Simulation summary

Compound	Space group	System	Functional	Result
monoclinic calcium hafnium phosphide Ca<sub>2</sub>Hf<sub>9</sub>P<sub>12</sub>	C2/m	(101) surface	DFT-r2SCAN	surface energy 0.81 J/m²
orthorhombic cesium copper chloride Cs<sub>3</sub>Cu<sub>2</sub>Cl<sub>5</sub>	Pnma	-	DFT-r2SCAN	formation energy -1.62 eV per atom